{"compound": "ferroelectric orthorhombic HfO₂", "system": "defect pair of substitutional Sr on the Hf site and an O-site vacancy", "method": "PBE0", "remark": "the host may rearrange around Sr_Hf–v_O(+2)", "metastable transition level above valence band (+2/+1) [eV]": 1.06}
{"compound": "Pb₅ZrTi₄O₁₅", "space_group": "#35", "system": "Zr-site vacancy, optimal growth conditions for forming the defect", "method": "r2SCAN with HSE06 band edges", "remark": "further charges may be stable", "formation energy with Fermi level in mid gap [eV]": 0.48}
{"compound": "orthorhombic Al₂Mo₃O₁₂", "system": "native O interstitial", "method": "HSE06", "transition level above valence band (+1/0) [eV]": 1.20, "transition level below conduction band (+1/0) [eV]": 4.08, "transition level above valence band (0/-1) [eV]": 3.47, "transition level below conduction band (0/-1) [eV]": 1.82, "transition level above valence band (-1/-2) [eV]": 3.63, "transition level below conduction band (-1/-2) [eV]": 1.66}
{"compound": "BaS3", "space_group": "P21212", "system": "(111) surface, ending in S over BaS, from the bulk band edges", "method": "HSE06", "ionization potential [eV]": 5.0}
{"compound": "CsHSi₂O₅", "space_group": "#62", "system": "(010) facet, outermost layer half a layer of O, subsurface half a layer of H, half a layer of O, Si, CsO, Si, 2 O, H, 2 O and Si", "method": "r2SCAN", "surface energy [J/m2]": 0.4}
{"compound": "SrLaBi₂S₆", "space_group": "#14", "system": "(001) facet, outermost layer Bi (out of BiS), subsurface S, S (out of BiS) and Sr", "method": "r2SCAN+rVV10", "outer atoms move out from slab middle (Bi) [Å]": 0.06}
{"compound": "ScSb₂S₄Br", "space_group": "#12", "method": "HSE06", "calculated layer band gap [eV]": 2.28}
{"compound": "Hf₂Al₃", "space_group": "#43", "system": "(111) facet, outermost layer HfAl, subsurface Hf", "method": "r2SCAN", "work function [eV]": 4.1}
{"compound": "W₄Mo₅", "space_group": "#139", "system": "(100) facet, outermost layer 3 Mo, subsurface W₂Mo and, on the other side, outermost layer W₂Mo, subsurface W₂Mo", "method": "r2SCAN", "mean surface energy [J/m²]": 3.81, "mean tensile surface stress averaged over directions [N/m]": 2.7}
{"compound": "Ba₄Sb₆O₁₉", "space_group": "#197", "method": "r2SCAN with HSE06 band edges", "p type limit above valence band [eV]": 1.02, "n type limit below conduction band [eV]": -1.24}
{"compound": "In₄Sn₃O₁₂", "space_group": "#1", "system": "O-site vacancy, Wyck. 1a, frac. coords. 0.57 0.1 0.46", "method": "HSE06", "remark": "further charges may be stable", "transition level above valence band (+2/+1) [eV]": 2.71, "transition level below conduction band (+2/+1) [eV]": 0.04, "transition level above valence band (+1/0) [eV]": 2.75, "transition level below conduction band (+1/0) [eV]": 0.00}
{"compound": "rocksalt MgO", "system": "Al at an interstitial site", "method": "r2SCAN with HSE06 band edges", "remark": "further charges may be stable", "unpaired electrons (charge +3)": 0.00, "unpaired electrons (charge +2)": 1, "unpaired electrons (charge +1)": 0.00}
{"compound": "Zn₄Se₃S", "space_group": "#215", "system": "(100) facet, outermost layer half a layer of Zn, subsurface SeS, from the bulk band edges", "method": "r2SCAN", "electron affinity [eV]": 3.6}
{"compound": "Ca3AlN3", "space_group": "P21/c", "system": "Al vacancy", "method": "HSE06", "remark": "further charges may be stable", "transition level above valence band (+3/0) [eV]": 1.28, "transition level below conduction band (+3/0) [eV]": 2.36, "transition level above valence band (0/-3) [eV]": 1.69, "transition level below conduction band (0/-3) [eV]": 1.95}
{"compound": "SiO2", "space_group": "P6322", "system": "(10-10) surface, ending in half a plane of O over Si2O, from the bulk band edges", "method": "r2SCAN", "ionization potential [eV]": 8.5, "lab value": "SiO2 (amorphous): ionisation energy 9.4 eV"}
{"compound": "marcasite-type RuTe₂", "space_group": "#58", "system": "substitutional I on the Te site, optimal growth conditions for forming the defect", "method": "r2SCAN with HSE06 band edges", "formation energy with Fermi level at valence band top (charge +1) [eV]": 1.23, "formation energy with Fermi level at valence band top (charge 0) [eV]": 1.91, "formation energy with Fermi level at valence band top (charge -1) [eV]": 2.88}
{"compound": "MgHg₂Se₃", "space_group": "#44", "system": "substitutional Li on the Mg site", "method": "DD-RSH-CAM", "transition level above valence band (0/-1) [eV]": 0.03, "transition level below conduction band (0/-1) [eV]": 1.30}
{"compound": "Ba3BAsS7", "space_group": "Pnma", "system": "(102) surface, ending in 2 S over Ba2S2, from the bulk band edges", "method": "HSE06", "electron affinity [eV]": 3.0}
{"compound": "HgBeS₂", "space_group": "#33", "system": "(110) facet, outermost layer S, subsurface Be, from the bulk band edges", "method": "HSE06", "electron affinity [eV]": 4.0}
{"compound": "ZnSn₂O₅", "space_group": "#63", "system": "(110) facet, outermost layer 2 O, subsurface O", "method": "r2SCAN", "filled surface states above valence top [eV]": 0.12, "tensile surface stress averaged over directions [N/m]": 1.1}
{"compound": "zincblende GaAs", "space_group": "#216", "system": "defect pair of substitutional Be on the Ga site and Li at an interstitial site", "method": "HSE06", "binding energy (positive if they attract) (Fermi level at the valence band's top) [eV]": 0.32, "binding energy (positive if they attract) (Fermi level at mid-gap) [eV]": 0.32, "binding energy (positive if they attract) (Fermi level at the conduction band's bottom) [eV]": 0.32, "binding energy (positive if they attract) (between neutral defects) [eV]": 1.67}
{"compound": "Fe0.5Ni0.5B", "space_group": "Cmcm", "system": "random alloy", "method": "r2SCAN", "formation energy [eV/atom]": -0.2}
{"compound": "stannite-type Cu₂HgSnTe₄", "method": "r2SCAN+rVV10", "states at Fermi level with spin-orbit coupling [per eV per atom]": 0.03}
{"compound": "BaNb₄O₆", "space_group": "#123", "system": "isolated Al solute atom", "method": "r2SCAN", "remark": "it replaces Nb; with a chemical potential of -0.21 eV for the replaced atom", "heat of solution from its element [eV]": -0.29}
{"compound": "beta-Ga₂O₃", "space_group": "#12", "system": "defect pair of substitutional C on the O site and Li at an interstitial site", "method": "r2SCAN", "remark": "C_O–Li_i(+5) may not be converged; the host may rearrange around C_O–Li_i(+5)", "binding energy (positive if they attract) (C_O(+4) + Li_i(+1) → C_O–Li_i(+5)) [eV]": -1.51}
{"compound": "TiSi₂", "space_group": "#70", "system": "vacancy-assisted diffusion of substitutional Co on Ti sites, C54", "method": "r2SCAN", "remark": "The search reached its limit of time before it had tried every likely hop, so a lower path is likelier than usual", "migration barrier (along [1 -1 0]) [eV]": 4.12, "top of the highest hop in which the guest moves [eV]": 3.37, "upper bound on the migration barrier (in all three dimensions) [eV]": 4.15}
{"compound": "Rb₃Pr₃P₄S₁₆", "space_group": "#2", "system": "native S interstitial, optimal growth conditions for forming the defect", "method": "r2SCAN+rVV10 with HSE06 band edges", "formation energy with Fermi level at valence band top (charge +2) [eV]": -0.17, "formation energy with Fermi level at valence band top (charge +1) [eV]": 0.14, "formation energy with Fermi level at valence band top (charge 0) [eV]": 0.85, "formation energy with Fermi level at valence band top (charge -2) [eV]": 6.59}
{"compound": "Pb₆O₄(BO₃)(NO₃)", "space_group": "#59", "system": "(010) facet, outermost layer Pb, subsurface Pb and 2 O, from the bulk band edges", "method": "HSE06", "electron affinity [eV]": 2.0}
{"compound": "BaTe₂", "space_group": "#62", "system": "(210) facet, outermost layer Ba, subsurface 2 Te", "method": "r2SCAN+rVV10", "outer atoms move out from slab middle (Ba) [Å]": -0.13}
{"compound": "SrLa₂S₂F₄", "space_group": "#139", "system": "F-site vacancy, optimal growth conditions for forming the defect", "method": "r2SCAN with HSE06 band edges", "formation energy with Fermi level in mid gap [eV]": -0.23}
{"compound": "pyrochlore Gd₂Sn₂O₇", "system": "neutral Gd-site vacancy, Gd-rich growth conditions", "method": "r2SCAN", "formation energy [eV]": 14.3}
{"compound": "Mg3ZnO4", "space_group": "R-3m", "system": "(01-12) surface, ending in half a plane of O over half a plane of Mg, half a plane of O and MgZn, from the bulk band edges", "method": "HSE06", "electron affinity [eV]": 2.9}